formula & case & theory & remark & length of the hop over the barrier [Å] & largest net move of an atom of the glass in the hop over the barrier [Å] & barrier of that single hop from its shallower side (at coarser settings) [eV] & barrier of that single hop from its deeper side (at coarser settings) [eV] \\
\hline
amorphous-phase HfSiO₄ & one H2 molecule, single-cell bottleneck in a ring containing 4 hafnium, 2 silicon and 6 oxygen atoms, center-to-nearest-atom distance 2 Å in the pristine glass, closest approach 2.10 Å between H and O & r2SCAN+rVV10 & a learned potential made the glass & 3.0 & 0.2 & 0.20 & 0.38 \\
amorphous-phase Si₄O₅N₂ & one He atom, single-cell bottleneck in a ring containing 6 silicon, 3 nitrogen and 3 oxygen atoms, center-to-nearest-atom distance 2.04 Å in the pristine glass, closest approach 2.27 Å between He and O & r2SCAN+rVV10 & a learned potential made the glass & 4.3 & 0.2 & 0.12 & 0.31 \\
amorphous-phase AlN & one He atom, at the migration bottleneck of one model cell, inside a ring containing 4 Al and 4 N, centre 1.69 Å from the nearest atom of the guest-free glass, minimum guest–host distance 1.80 Å (He–Al) & r2SCAN+rVV10 & a learned potential made the glass; bonds of the glass change; counted from a lower form of the glass & 2.5 & 0.3 & 0.32 & 1.13 \\
bond-switching model of amorphous SiO₂ at normal density & one CO2 molecule, single-cell bottleneck in a ring containing 7 silicon and 7 oxygen atoms, center-to-nearest-atom distance 2.04 Å in the pristine glass, closest approach 2.38 Å between C and O & r2SCAN+rVV10 & the glass is a bond-switching model & 7.2 & 0.1 & 1.22 & 1.30 \\
amorphous sp²-BN & one Ar atom, at the migration bottleneck of one model cell, inside a ring containing 6 B and 6 N, centre 1.79 Å from the nearest atom of the guest-free glass, minimum guest–host distance 2.42 Å (Ar–B) & r2SCAN+rVV10 & the glass is a bond-switching model & 4.4 & 0.5 & 1.06 & 4.55 \\
organosilica glass (SiCOH) with equimolar CH3 and Si (model composition Si₂₂C₂₂O₃₃H₆₆) & one CO2 molecule, at the migration bottleneck of one glass model, centred 1.25 Å from the nearest atom before gas insertion, tightest contact 2.51 Å from guest O to host H & r2SCAN+rVV10 & the glass is a bond-switching model; the gas only turns or shifts at the saddle; one of the path's saddles is unconfirmed, so the barrier may be too low & 0.3 & 3.4 & 0.26 & 0.27 \\
a-Si:H (10% H, H₁₂Si₁₀₈ cell) & one HF molecule, bottleneck of one supercell, 11-atom Si ring, centered 1.46 Å from the nearest atom of the pristine host, shortest guest–host distance 1.22 Å for H···H & r2SCAN+rVV10 & a learned potential made the glass; for the intact gas, which may also react with the glass; a lower path may be missing & 5.5 & 0.6 & 0.67 & 1.19 \\
Si₂₇C₁₈O₄₅H₅₄ model of organosilicate glass (SiCOH) with a methyl-to-silicon ratio of 2:3 & one CO2 molecule, at the migration bottleneck of one glass model, centred 1.95 Å from the nearest atom before gas insertion, tightest contact 2.27 Å from guest O to host H & r2SCAN+rVV10 & the glass is a bond-switching model & 2.0 & 0.8 & 0.03 & 0.14 \\
amorphous-phase Ta₂O₅ & one H2O molecule, single-cell bottleneck in a ring containing 6 tantalum and 6 oxygen atoms, center-to-nearest-atom distance 2.34 Å in the pristine glass, closest approach 1.69 Å between H and O & r2SCAN+rVV10 & a learned potential made the glass; for the intact gas, which may also react with the glass & 2.6 & 0.4 & 0.58 & 0.62 \\
amorphous SiO_x (x = 1.75) in a supercell of composition Si₄₀O₇₀ & one H2 molecule, single-cell bottleneck in a ring containing 8 silicon and 7 oxygen atoms, center-to-nearest-atom distance 2.58 Å in the pristine glass, closest approach 2.63 Å between H and O & r2SCAN+rVV10 & the glass is a bond-switching model & 4.1 & 0.0 & 0.21 & 0.21 \\
amorphous TiO2 & one H2 molecule, at one cell's bottleneck, in a ring of 4 Ti and 4 O atoms, centred 1.83 Å from the nearest atom of the undisturbed glass, closest contact H to O 1.91 Å & r2SCAN+rVV10 & a learned potential made the glass; for the intact gas, which may also react with the glass & 4.8 & 0.6 & 0.78 & 1.03 \\
amorphous SiO2 with one OH group to six Si (modelled as Si36O75H6) & one Ne atom, at one cell's bottleneck, in a ring of 7 Si and 7 O atoms, centred 2.1 Å from the nearest atom of the undisturbed glass, closest contact Ne to O 2.34 Å & r2SCAN+rVV10 & the glass is a bond-switching model & 4.7 & 0.2 & 0.30 & 0.54 \\
hydrogenated amorphous silicon carbonitride (a-SiCN:H, 21 at.% H, Si₄₆N₃₂C₂₆H₂₈ cell) & one Ne atom, one cell's bottleneck, ring composition 6 Si, 3 C, 3 N, center 0.69 Å from the nearest unperturbed host atom, shortest guest–host distance 2.15 Å (Ne–H) & r2SCAN+rVV10 & the glass is a bond-switching model; bonds of the glass change & 4.2 & 0.4 & 1.10 & 1.11 \\
amorphous Al2SiO5 & one Ar atom, at one cell's bottleneck, in a ring of 5 Al, 2 Si and 7 O atoms, centred 1.48 Å from the nearest atom of the undisturbed glass, closest contact Ar to O 2.46 Å & r2SCAN+rVV10 & a learned potential made the glass; bonds of the glass change & 5.5 & 0.5 & 1.25 & 2.02 \\
carbon-bridged OSG (SiCOH) with bridging CH₂:O = 1:3 (model Si₃₂C₁₆O₄₈H₃₂) & one triplet O2 molecule, at the bottleneck of one cell, ring of 7 Si, 1 C and 6 O atoms, centered 2.02 Å from the nearest atom of the unperturbed glass, shortest contact O–H 2.19 Å & r2SCAN+rVV10 & the glass is a bond-switching model; the search can miss sites where the gas takes an electron or reacts & 5.1 & 1.5 & 0.79 & 1.03 \\
organosilicate glass (SiCOH) with one methyl group to three Si (modelled as Si30C10O55H30) & one CO2 molecule, at one cell's bottleneck, in a ring of 11 Si and 11 O atoms, centred 1.64 Å from the nearest atom of the undisturbed glass, closest contact O to H 2.38 Å & r2SCAN+rVV10 & the glass is a bond-switching model & 5.5 & 0.6 & 0.53 & 0.55 \\
hydrogenated amorphous silicon carbide (a-SiC:H, 42 at.% H, Si₄₀C₄₄H₆₀ cell) & one Kr atom, at the migration bottleneck of one glass model, centred 1.64 Å from the nearest atom before gas insertion, tightest contact 2.08 Å from guest Kr to host H & r2SCAN+rVV10 & the glass is a bond-switching model & 4.9 & 0.7 & 0.67 & 1.22 \\
amorphous SiOCN with 11 at.% H (Si₄₀O₄₀N₁₈C₁₀H₁₄ model) & one HF molecule, at the migration bottleneck of one glass model, centred 2.16 Å from the nearest atom before gas insertion, tightest contact 2.16 Å from guest H to host N & r2SCAN+rVV10 & the glass is a bond-switching model; for the intact gas, which may also react with the glass; the gas only turns or shifts at the saddle & 0.3 & 0.3 & 0.07 & 0.09 \\
Si₃₂P₄O₇₄ model of phosphosilicate glass with one phosphorus atom per eight silicon atoms & one CO molecule, single-cell bottleneck in a ring containing 9 silicon, 1 phosphorus and 10 oxygen atoms, center-to-nearest-atom distance 2.13 Å in the pristine glass, closest approach 2.47 Å between C and O & r2SCAN+rVV10 & the glass is a bond-switching model & 6.6 & 0.2 & 0.62 & 0.97 \\
borophosphosilicate glass (Si₂₈B₆P₄O₇₅, B:P:Si = 3:2:14) & one CO2 molecule, bottleneck in one cell, ring of 4 Si + 1 B + 2 P + 7 O, center 1.7 Å from the closest atom of the pristine glass, closest contact d(C–O) = 2.40 Å & r2SCAN+rVV10 & the glass is a bond-switching model & 4.2 & 0.9 & 0.31 & 1.38 \\